First-principles data

SeV in P6_3/mmc, +1% uniaxial strain along [0001]; r²SCAN-L (remark: not the ground state); density of electronic states g(E) within roughly 0.2 eV on either side of the Fermi level: 0.335 states/eV per atom; average vF: 2.748 10⁵ m/s; spin polarization near EF: 8.26 %; largest local magnetic moment (spin contribution): 2.537 Bohr magnetons